Formula	Symmetry	System	Method	Remark	³¹P isotropic hyperfine interaction a_iso [MHz]	³¹P anisotropic hyperfine coupling constant b (A∥ = a + 2b) [MHz]
zinc-blende InP	F-43m	N on P's site next to a vacancy of In, charge -2, spin 1/2, about Cs symmetry, nucleus: P with 4 In at 2.56 to 2.58 Å, 4.06 Å from the atom with the most spin, mean of 2 alike	PBEsol on HSE06 geometries	the isotropic part lacks core polarization; in a test radical the isotropic part was over 25% off the all-electron value	32.4	16.5
zinc-blende GaP	F-43m	Sn on the P site, charge 0, spin 1/2, about C1 symmetry, nucleus: P with 4 Ga at 2.35 to 2.37 Å, 3.84 Å from the atom with the most spin	HSE06	the isotropic part lacks core polarization	34.4	16.1